{"formula": "low-density amorphous InGaZnO4 (4.75 g/cm³)", "case": "O atom (bonded to 1 In and 2 Ga; 3.92 Å from the defect) at an O vacancy holding one H (charge -1; as H on metal; the missing O was bonded to 2 In and 1 Zn; nearest metals In at 1.4 Å, In at 2.4 Å, Zn at 2.6 Å, Ga at 3.1 Å and In at 3.7 Å)", "xc": "r2SCAN meta-GGA", "remark": "not checked against measurements; a learned potential made the glass; metals trap two of the electrons, and in HSE06 such forms are almost never as stable as charge +1; without the cell's charged background, about 0.2 eV higher per unit of positive charge; with the core hole its sign may differ", "O 1s XPS binding energy shift (initial-state approximation) referenced to the mean of all O sites in the defect-free film [eV]": -0.27, "defect-induced initial-state shift in the O 1s binding energy of the same atom [eV]": -0.36}
{"formula": "RuO4 on non-crystalline SiO2 with 2.1 O–SiMe3 and 2.1 OH per nm²", "case": "coverage 0.69 per nm², intact", "xc": "r²SCAN+rVV10", "remark": "distant slab atoms move, so it may depend on the cell's size; one small patch, and a learned potential made the glass; the surface is metastable, as it has a lower form; at best metastable, as a reacted form is lower in r2SCAN+rVV10", "net charge of the adsorbed species by Bader partitioning [e]": -0.04, "vacuum level shift upon adsorption [eV]": 0.07}
{"formula": "Si(110), with one H on each top Si atom, after adsorbing 0.8 HF per nm²", "case": "1.25 nm² cell", "xc": "r²SCAN+rVV10", "remark": "a rebuilt layer, which a real surface needn't reach", "mean QTAIM (Bader) atomic charge of added F bonded to 1 Si [e]": -0.88, "d_F-Si (avg.), added F bound to 1 Si [Å]": 1.614}
{"formula": "a free-standing (110) film of 8 cation layers cut from cubic (Fm-3m) HfO2", "case": "bare", "xc": "LDA on r²SCAN+rVV10 geometries", "remark": "not checked against measurements", "energy of the uncleaved crystal above the bulk monoclinic phase (space group P21/c) [meV per cation]": 166.0}
{"formula": "4-atom Mo cluster on hydroxylated α-Al2O3(0001), with 15.3 bridging OH per nm²", "case": "lowest form found, unreacted with the surface", "xc": "HSE06+D3(BJ)//r²SCAN+rVV10", "remark": "the same calculation in r2SCAN+rVV10 missed its lab check; rests on an intact structure that is metastable against reacting with the surface", "binding energy per atom relative to isolated adatoms (positive = bound) [eV]": 1.62}
{"formula": "reaction Hdmpd* → dmpd* + H* on Ru(10-15)", "case": "Hdmpd: 2,4-dimethyl-1,3-pentadiene, dmpd: 2,4-dimethylpentadienyl", "xc": "rev-vdW-DF2", "C–H distance in the transition state, breaking bond [Å]": 1.53, "absolute value of the transition-state imaginary frequency, frozen slab [1/cm]": 649, "q_Bader(ads) at the TS [e]": -0.39, "zero-point energy correction to the forward activation energy [eV]": -0.13}